Calculated properties

crystal & symmetry & measured & theory & result \\
\hline
orthorhombic HfIrSi$_2$ & Pmn2$_1$, no. 31 & - & r²SCAN & calculated density 11.73 g/cm³; ⟨d$_{NN}$⟩ 2.534 Å; cell parameter a 3.996 Å; lattice constant b 5.766 Å; c-axis lattice parameter 5.245 Å; mean bond length between the Ir site and its 7 nearest neighbours 2.526 Å \\
tetragonal zinc thioaluminate & P$\bar{4}$2m, no. 111 & ZnAl2S4 (wurtzite, P63mc): density 2.65 g/cm³ (direct experimental density, not x-ray) & r²SCAN & calculated density 2.854 g/cm³; ⟨d$_{NN}$⟩ 2.279 Å; cell parameter a 5.177 Å; c-axis lattice parameter 5.374 Å; S–neighbour distance averaged over the 3 closest atoms 2.292 Å \\
trigonal GdIn$_2$N$_6$Sc$_3$ & P3m1, no. 156 & - & GGA-PBEsol & calculated density 6.857 g/cm³; ⟨d$_{NN}$⟩ 2.285 Å; cell parameter a 3.267 Å; c-axis lattice parameter 15.87 Å; mean bond length between the Gd site and its 6 nearest neighbours 2.378 Å \\
Sr2IrRuFe2Si4 & C222 & - & GGA-PBEsol & calculated density 6.793 g/cm³; ⟨d$_{NN}$⟩ 2.495 Å; cell parameter a 5.772 Å; lattice constant b 10.17 Å; c-axis lattice parameter 5.771 Å; mean bond length between the Si site and its 4 nearest neighbours 2.324 Å \\
tetragonal CuGa$_3$Sr & I4mm, no. 107 & - & r²SCAN & calculated density 6.102 g/cm³; ⟨d$_{NN}$⟩ 2.636 Å; cell parameter a 4.288 Å; c-axis lattice parameter 10.66 Å; mean distance between the Ga site and its first-shell neighbors 2.598 Å \\
wurtzite BeTe & P63mc & BeTe (zincblende, F-43m): density 5.09 g/cm³ (calculated density) & r²SCAN & calculated density 4.996 g/cm³; ⟨d$_{NN}$⟩ 2.450 Å; cell parameter a 3.989 Å; c-axis lattice parameter 6.590 Å; minimum distance from Be to any other atom 2.450 Å \\
MgCd2Bi2 & P-3m1 & - & r²SCAN & calculated density 7.767 g/cm³; ⟨d$_{NN}$⟩ 3.033 Å; cell parameter a 4.659 Å; c-axis lattice parameter 7.588 Å; mean bond length between the Bi site and its 7 nearest neighbours 3.066 Å \\
Mg2AgAu4 & I4/mmm & - & r²SCAN & calculated density 11.94 g/cm³; ⟨d$_{NN}$⟩ 2.852 Å; cell parameter a 5.704 Å; c-axis lattice parameter 8.077 Å; mean bond length between the Ag site and its 12 nearest neighbours 2.853 Å \\
K6F4BrCl & C2/m & - & r²SCAN & calculated density 2.401 g/cm³; ⟨d$_{NN}$⟩ 2.688 Å; cell parameter a 6.703 Å; lattice constant b 13.43 Å; c-axis lattice parameter 6.702 Å; lattice parameter β (conventional cell) 102.4 deg \\
tetragonal CoFe$_2$Zn & P4mm, no. 99 & - & r²SCAN & calculated density 8.205 g/cm³; ⟨d$_{NN}$⟩ 2.477 Å; cell parameter a 2.984 Å; c-axis lattice parameter 5.363 Å; mean distance between the Fe site and its first-shell neighbors 2.598 Å \\
CdIn2GeAs4 & I-42m & - & r²SCAN & calculated density 5.520 g/cm³; ⟨d$_{NN}$⟩ 2.522 Å; cell parameter a 6.047 Å; c-axis lattice parameter 11.76 Å; mean bond length between the Ge site and its 4 nearest neighbours 2.446 Å \\
cubic C$_3$NZr$_4$ & Pm$\bar{3}$m, no. 221 & - & r²SCAN & calculated density 6.722 g/cm³; ⟨d$_{NN}$⟩ 2.340 Å; cell parameter a 4.680 Å; mean bond length between the Zr site and its 6 nearest neighbours 2.340 Å \\
Ba2SeTe & P4/mmm & - & HSE & calculated density 4.969 g/cm³; ⟨d$_{NN}$⟩ 3.425 Å; cell parameter a 4.844 Å; c-axis lattice parameter 6.854 Å; minimum distance from Ba to any other atom 3.425 Å \\
monoclinic Al$_6$Sr$_2$Zn & C2/m, no. 12 & - & r²SCAN & calculated density 3.436 g/cm³; ⟨d$_{NN}$⟩ 2.800 Å; cell parameter a 10.22 Å; lattice constant b 6.040 Å; c-axis lattice parameter 6.465 Å; lattice parameter β (conventional cell) 103.0 deg \\
BaZnAuGa2 & Imm2 & - & r²SCAN & calculated density 7.997 g/cm³; ⟨d$_{NN}$⟩ 2.802 Å; cell parameter a 4.505 Å; lattice constant b 4.541 Å; c-axis lattice parameter 10.94 Å; mean bond length between the Zn site and its 4 nearest neighbours 2.656 Å \\
triclinic AgI$_6$Sr & P$\bar{1}$, no. 2 & - & GGA-PBEsol & calculated density 4.665 g/cm³; ⟨d$_{NN}$⟩ 2.863 Å; cell parameter a 4.848 Å; lattice constant b 8.184 Å; c-axis lattice parameter 8.680 Å; average I nearest-neighbor distance 2.809 Å \\